Simulation summary

According to DD-r2SCAN, the B_i defect in monoclinic HfO2 in No. 14 (net spin 1 μB at charge -2 and 0 μB at charge -3, in a metastable form at charge -2) (remark: one charge is never the lowest (negative U); such barriers missed their lab check, and real ones can be far lower) has a classical capture barrier from the configuration-coordinate curves (electron capture at charge -2) of 0.10 eV and a Marcus capture barrier (electron capture at charge -2) of 0.10 eV.